Computed values

[harmonic transition-state theory on r2SCAN+rVV10//rev-vdW-DF2] the reaction Mo(CH3)Br3* → MoBr3* + CH3* on Mo(110) (remark: the same calculation in rev-vdW-DF2 missed its lab check on barriers; the path may rise further; only an estimate, as no saddle converged; a reactant or product has no intact minimum; further bonds break past the saddle): log10(k_1/s⁻¹), forward step, T = 200 °C = 12.0, log10(k_1/s⁻¹), forward step, T = 300 °C = 12.0, log10(k_1/s⁻¹), forward step, T = 400 °C = 12.1
[optB88-vdW on rev-vdW-DF2 geometries] bare m-HfO₂(001) surface, ordered monolayer of the alcohol C8H18O (R-OH → RO* + H*, R = octyl, H* on a surface anion), molecules packed at 2.53 per nm², 2 to a cell (remark: not checked against measurements): grafting energy per molecule from the vapour onto the ungrafted surface (favourable when negative) = -3.05 eV
[B3LYP-D4/C-PCM] breaking of the Si-N bond of the SiN_x model cluster Si(OH)₃-NHSi(OH)₃ by the HF/H₃O⁺ pair in water, 3 additional explicit water molecules, 1 M preassociated etchant, associative pathway (remark: this method missed its lab check; ωB97M-V's Si-N barriers are far below those from measured etch rates): ΔG at 25 °C from the lower to the upper of the two points defining the ωB97M-V barrier = 16.3 kJ mol⁻¹
[r2SCAN+rVV10] otherwise clean Ge(001)-(2×1) surface, reaction SiH2* → Si* + H2(g) (elimination from an adsorbed fragment; the group's H leaves with one of its own H atoms) bridging the two atoms of one dimer (Ge and Ge), 2.56 nm² simulation cell (remark: not checked against measurements): reaction energy including product desorption = 1.41 eV, E_rxn, adsorbed final state, no desorption = 1.36 eV, E_des (product) = 0.05 eV
[PBEsol on HSE06 geometries] quartz (SiO₂) (P3₂21, trigonal), P atom occupying a Si lattice site complexed with a N atom occupying an O lattice site, charge +1, spin 1/2, about C1 symmetry, nucleus: P with 3 O at 1.53 Å and 1 N at 1.62 Å, part of the defect, 1.62 Å from the atom with the most spin: atomic spin population (Voronoi partitioning) = 0.007 electrons
[r2SCAN+rVV10] a shorted capacitor of tetragonal (P4mm) BaTiO3 (001) between SrO-ended SrRuO3(001) electrodes, 17 cation planes thick, ending in TiO2, at -1% biaxial strain, cubic perovskite SrRuO3 strained to fit the film, abrupt single-domain model, at the interface that the polarization points toward (remark: not checked against measurements): Ti(film)–Sr(electrode) contacts per unit interface area = 26.0 per nm², shortest contact distance between film Ti and electrode Sr atoms = 3.38 Å, average length of interfacial contacts between Ti atoms of the film and Sr atoms of the electrode = 3.38 Å, Ba(film)–Sr(electrode) contacts per unit interface area = 6.5 per nm², shortest contact distance between film Ba and electrode Sr atoms = 4.01 Å, average length of interfacial contacts between Ba atoms of the film and Sr atoms of the electrode = 4.01 Å
[r2SCAN] non-crystalline InGaZnO₄, Zn atom (bonded to 4 O; 3.41 Å from the defect) at interstitial H (charge -1; as a hydroxyl; nearest metals Zn at 2.4 Å, Ga at 2.7 Å, In at 2.8 Å, In at 2.9 Å and Zn at 3.3 Å) (remark: such values missed their lab check; a learned potential made the glass; metals trap two of the electrons, and in HSE06 such forms are almost never as stable as charge +1; includes a lasting rearrangement of the glass): nuclear quadrupole coupling constant C_Q of ⁶⁷Zn = -15.2 MHz, η (EFG) = 0.41
[a mean-field microkinetic model on optB88-vdW//rev-vdW-DF2 (worse than guessing on published processes)] thermal atomic layer deposition of NiSi₂ on the silicon-terminated (111) surface of NiSi₂ from Ni(TMEDA)Cl₂ followed by SiH₃N(CH₃)₂, doses: 10 Pa for 2 s then 100 Pa for 10 s, with 5 s purges, tmeda: tetramethylethylenediamine (remark: this model missed its lab check; growth from the precursor alone may be false; the model has no sink for the precursor's carbon, so any that stays limits growth; some by-products' volatility is assumed; saturation is unsure, as dense layers rebuild the surface; self-limited growth; the amount may depend on the film's assumed reach): net growth per cycle (GPC) of Ni at 200 °C = 18 atoms/nm², net growth per cycle (GPC) of Si at 200 °C = 35 atoms/nm², net growth per cycle (GPC) of Ni at 300 °C = 22 atoms/nm², net growth per cycle (GPC) of Si at 300 °C = 45 atoms/nm², net growth per cycle (GPC) of Ni at 400 °C = 30 atoms/nm², net growth per cycle (GPC) of Si at 400 °C = 59 atoms/nm²
[HSE06 on r2SCAN geometries] Ga-Zn-O in the amorphous phase (Ga:Zn at. ratio 1:5), O atom (bonded to 1 Ga and 3 Zn; 2.84 Å from the defect) at an O vacancy (charge +2; the missing O was bonded to 1 Ga and 3 Zn; nearest metals Zn at 2.1 Å, Zn at 2.2 Å, Zn at 2.3 Å, Ga at 2.4 Å and Zn at 3.5 Å) (remark: such values missed their lab check; a learned potential made the glass; includes a lasting rearrangement of the glass): ¹⁷O quadrupolar coupling constant C_Q = -4.65 MHz
[B2GP-PLYP-D3(BJ)//ωB97X-D3(BJ)] gas-phase dissociative ionization e⁻ + AlMe2(NMe3) → AlMe(NMe3)⁺ + CH3 + 2 e⁻ (remark: not checked against measurements): E_th (thermochemical, 0 K) = 8.15 eV
[PBE0-D3(BJ)/SMD//B3LYP-D4] aqueous cleavage of the B-N bond of B(OH)2-NHBH2 (a cluster model of boron nitride) by water, associative reaction in pure water with 3 more waters included explicitly (remark: this method missed its lab check; a lower path may exist): Gibbs free energy barrier at 25 °C (largest rise from the reactants or any preceding minimum) = 99.0 kJ mol⁻¹, decadic logarithm of the Eyring–Polanyi rate per bond in s⁻¹ at 25 °C in neat water = -4.6
[ωB97M-V//ωB97X-D3(BJ)] gas-phase dissociation SnH3Ph⁺ → SnH2Ph⁺ + H (remark: not checked against measurements): fragmentation energy at 0 K = 1.09 eV
[PBEsol] Si-doped polar orthorhombic (Pca2_1) Hf₀.₅Zr₀.₅O₂ with Si on 6.25% of the cation sites and uncompensated vacancies on 3.12% of the O sites, fully relaxed, single Hf₁₅Zr₁₅Si₂O₆₂ SQS (remark: not checked against measurements; the polar phase is strongly distorted): direction-averaged clamped-strain static permittivity = 27.9, average high-frequency dielectric constant ε_∞ = 5.58, static dielectric constant along the long a axis at fixed strain = 20.4, ε_22(0), electronic plus ionic, at fixed strain = 30.0, static k value along the polar c axis at fixed strain = 33.3
[r2SCAN] S substituting for Co at the coincidence interface of Si-terminated CoSi2(111) with Ta-terminated WC-type TaN(0001), A = 0.86 nm² per solute, coincidence lattice of 7:12 surface meshes, azimuthal rotation 10.9°, TaN strained by -2.2% and -2.2% (remark: this method missed its lab check; an idealized interface, with no sites tried inside the TaN; the conductor would break within itself first): Δ(2γ_int) per solute atom in the Rice-Wang model, solute on the CoSi₂ fracture surface (negative = embrittling) = -2.24 eV, change in interfacial work of separation ΔW_sep per area, solute on the CoSi₂ side after fracture = -0.42 J/m2
[PW6B95-D3(BJ)//ωB97X-D3(BJ)] gas-phase oxidative addition of SiH₂Cl₂ to Ru(CO)₃ to form Ru(SiH₂Cl)Cl(CO)₃ (remark: the same calculation in ωB97M-V missed its lab check on transition metals' reaction enthalpies): Δ_rH(298 K) = -166.1 kJ mol⁻¹
[transition-state theory on optB88-vdW//r2SCAN+rVV10] clean (0001) surface of ruthenium, reaction [C4H10O3P]H* + Ru(EtCp)2 → [C4H10O3P]Ru(EtCp)* + EtCpH (Ru(EtCp)2 = bis(ethylcyclopentadienyl)ruthenium) at a full inhibitor layer of butylphosphonic acid (bound by BuPO3H2 → PC4H10O3* + ½ H2; 5.7 per nm²), 10 Pa gas pressure, 1.57 nm² cell (remark: not checked against measurements; from a constrained structure, not a true saddle; the reference layer relaxed to a lower form; with estimated vibrations): activation energy for reaction out of the adsorbed state from the Arrhenius equation at 250 °C = 7.36 eV, base-10 logarithm of the unimolecular rate constant from the adsorbed state in s⁻¹ at 250 °C = -58.0, log10 of the fraction of impinging molecules that react at 250 °C = -67.7